Task: estimate the HSE06 + spin-orbit coupling result for wurtzite-stannite Cu2ZnGeS4 (Pmn21).
Answer: undoped Seebeck coefficient with scattering by density of states (900 K) -956 μV/K

Q: What does HSE06 + spin-orbit coupling give for IrLuSi (Pnma)?
A: The undoped Seebeck coefficient with scattering by density of states (300 K) is -4 μV/K, the undoped Seebeck coefficient with scattering by density of states (600 K) is -3 μV/K and the undoped Seebeck coefficient with scattering by density of states (900 K) is -3 μV/K.

Task: estimate the r2SCAN + spin-orbit coupling result for palladium thiophosphate (Pd₃P₂S₈) (P3̄m1).
Answer: undoped Seebeck coefficient with scattering by density of states (900 K) -271 μV/K

Task: estimate the HSE06 + spin-orbit coupling result for antiperovskite AlSc₃C.
Answer: undoped Seebeck coefficient with scattering by density of states (300 K) 13 μV/K, undoped Seebeck coefficient with scattering by density of states (600 K) 13 μV/K and undoped Seebeck coefficient with scattering by density of states (900 K) 8 μV/K

Task: estimate the HSE06 + spin-orbit coupling result for ZrPbTl₂S₄ (C2/c).
Answer: undoped Seebeck coefficient with scattering by density of states (600 K) -166 μV/K and undoped Seebeck coefficient with scattering by density of states (900 K) -128 μV/K

Task: estimate the r2SCAN + spin-orbit coupling result for BaP₄Te₂ (Pnma) (remark: The undoped crystal's own electrons and holes change the coefficient by 10 μV/K or more up to 10¹⁸ per cm³ at 900 K, and the second set's often at heavier doping and lower temperature too. Those values hang on the gap, and on giving electrons and holes the same relaxation time. r2SCAN usually makes a gap too narrow. HSE06 gives these bands a gap of 1.64 eV).
Answer: undoped Seebeck coefficient with scattering by density of states (900 K) -536 μV/K

Q: What does HSE06 + spin-orbit coupling give for CoTaSi (Pnma)?
A: The undoped Seebeck coefficient with scattering by density of states (300 K) is -2 μV/K, the undoped Seebeck coefficient with scattering by density of states (600 K) is -15 μV/K and the undoped Seebeck coefficient with scattering by density of states (900 K) is -24 μV/K.

Q: What does r2SCAN + spin-orbit coupling give for CuSmP₂ (I4/mmm) (remark: The undoped crystal's own electrons and holes change the coefficient by 10 μV/K or more up to 10²¹ per cm³ at 300 K, up to 10²¹ at 600 K and up to 10²¹ at 900 K, and the second set's often at heavier doping and lower temperature too. Those values, of which some even have their sign reversed, hang on the overlap, and on giving electrons and holes the same relaxation time. r2SCAN can close a real gap. In the DFT code and without spin-orbit coupling, HSE06 gives these bands no gap)?
A: The undoped Seebeck coefficient with scattering by density of states (300 K) is -8 μV/K, the undoped Seebeck coefficient with scattering by density of states (600 K) is -20 μV/K and the undoped Seebeck coefficient with scattering by density of states (900 K) is -30 μV/K.

Q: What does r2SCAN + spin-orbit coupling give for PdSb₂S₄ (P2₁/c) (remark: The undoped crystal's own electrons and holes change the coefficient by 10 μV/K or more up to 10¹⁹ per cm³ at 900 K, and the second set's often at heavier doping and lower temperature too. Those values hang on the gap, and on giving electrons and holes the same relaxation time. r2SCAN usually makes a gap too narrow. HSE06 gives these bands a gap of 1.40 eV)?
A: The undoped Seebeck coefficient with scattering by density of states (600 K) is 610 μV/K and the undoped Seebeck coefficient with scattering by density of states (900 K) is 417 μV/K.

Q: What does r2SCAN + spin-orbit coupling give for In₃AgAs₂S₂ (P4̄m2) (remark: The undoped crystal's own electrons and holes change the coefficient by 10 μV/K or more up to 10¹⁸ per cm³ at 300 K, up to 10¹⁹ at 600 K and up to 10²⁰ at 900 K, and the second set's often at heavier doping and lower temperature too. Those values, of which some even have their sign reversed, hang on the gap, and on giving electrons and holes the same relaxation time. r2SCAN usually makes a gap too narrow. HSE06 gives these bands a gap of 0.66 eV)?
A: The undoped Seebeck coefficient with scattering by density of states (300 K) is -283 μV/K, the undoped Seebeck coefficient with scattering by density of states (600 K) is -125 μV/K and the undoped Seebeck coefficient with scattering by density of states (900 K) is -83 μV/K.

Q: What does HSE06 + spin-orbit coupling give for ZnBa₂SbP (P2₁/m)?
A: The undoped Seebeck coefficient with scattering by density of states (600 K) is 728 μV/K and the undoped Seebeck coefficient with scattering by density of states (900 K) is 488 μV/K.

Q: What does r2SCAN + spin-orbit coupling give for TcTa (Pm3̄m) (remark: The undoped crystal's own electrons and holes change the coefficient by 10 μV/K or more up to 10²¹ per cm³ at 300 K, up to 10²¹ at 600 K and up to 10²¹ at 900 K, and the second set's often at heavier doping and lower temperature too. Those values hang on the overlap, and on giving electrons and holes the same relaxation time. HSE06 gives these bands no gap)?
A: The undoped Seebeck coefficient with scattering by density of states (300 K) is 1 μV/K, the undoped Seebeck coefficient with scattering by density of states (600 K) is 2 μV/K and the undoped Seebeck coefficient with scattering by density of states (900 K) is 2 μV/K.